compound & symmetry & system & functional & remark & result & measured \\
\hline
As4N6O & Pnnm & - & r²SCAN+D4 & - & lowest q = 0 optical phonon frequency ν_opt (minus sign if imaginary) -69.75 cm⁻¹; ⟨ε_∞⟩ 4.171; n_∞ (orientational average) 2.042 & - \\
C32H16B2Co2O8 & P-1, #2 & +3.6% axial strain along [100] at fixed cross-section & rVV10 & doubtful: the result may have an error that comes from the set-up or the analysis & longest C–X distance (X = first-shell neighbor) 1.549 angstrom & - \\
Tl & Im-3m & - & PBEsol & - & K_0 37 GPa & Tl (P63/mmc): bulk modulus 35.9 GPa (300 K) \\
Nb2Co4Pt3 & P-3m1, #164 & - & HSE06 & - & net magnetization 0.83 μB/atom & - \\
Na3CrH6 & C2/m, #12 & under biaxial strain of -0.5% in the (001) plane & r2SCAN & - & onset energy of strong light absorption (abs. coeff. 10/μm) 4.282 eV; reflectance (589 nm) 9.756 %; refractive index at a wavelength of 589 nm 1.908; imaginary refractive index (589 nm) 0.000; refractive index at a wavelength of 193 nm 1.677; imaginary refractive index (193 nm) 0.959 & - \\
LiAlSe2 & I-42d & -0.8% uniaxial strain along [100] & r2SCAN & - & atomic volume 23.1 Å³/atom & - \\
TaNbInGe & P-3m1, #164 & - & PBEsol & - & D_calc 10.15 g/cm^3; nearest-neighbor distance averaged over all atoms 2.649 angstrom; lattice parameter along the a axis 3.328 angstrom; c 15.74 angstrom; Ge-site bond length averaged over the 6 nearest neighbours 2.542 angstrom & - \\
Ta3Ti3WIr5 & Cmm2 & at 10 GPa & LDA & - & calculated band gap 0.00 eV & - \\
Zr3TiC2Sn2 & P3m1, #156 & uniaxial strain ∥ [11-20]: +1.2% & PBEsol+DMFT & - & long-time d-shell moment in the paramagnet (maximum over sites) 0.072 Bohr magnetons; max. d-shell μ_inst 1.561 Bohr magnetons; quasiparticle mass enhancement 1.038 & - \\
Ru2AgCu5 & P3m1 & +3% uniaxial strain along [0001] & r2SCAN & - & lattice parameter along the a axis 2.614 angstrom; c 17.81 angstrom; D_calc 9.889 g/cm^3; nearest-neighbor distance averaged over all atoms 2.590 angstrom; distance from ruthenium to the closest atom in its first coordination shell 2.614 angstrom; longest Ru–X distance (X = first-shell neighbor) 2.980 angstrom & - \\
MgHg5Se6 & R32, #155 & - & MACE-MPA-0 (machine-learned potential) & - & lowest q = 0 optical phonon frequency ν_opt (minus sign if imaginary) -67.58 cm⁻¹ & - \\
TiMnRh2 & P4/mmm, #123 & - & r2SCAN & not the ground state; doubtful: it relaxed to a cell whose proportions differ from the given one's by over 8% & DOS near E_F (about ±0.2 eV) 0.267 states/eV per atom; average Fermi velocity 4.248 10⁵ m/s; spin polarization P close to the Fermi level -21.92 %; max. atomic spin moment m_s 3.898 Bohr magnetons & - \\
Cd2AlNS2 & Cmc21, #36 & - & GW (G0W0 from r²SCAN) & - & calculated lowest direct bandgap 2.824 eV & - \\
BaRu2Sb2 & I4/mmm & - & MS2 & - & calculated band gap 0.00 eV & - \\
NbPt2Co & P4/mmm & - & PBEsol & - & ΔE_f -0.50 eV atom⁻¹ & - \\
Y5Ge2O12 & C2/m & -3.6% uniaxial strain along [100], other dimensions held & MACE-MPA-0 (machine-learned potential) & - & ΔE vs. the undeformed cell 14.03 meV per atom; uniaxial stress (tension positive) -9.662 GPa & - \\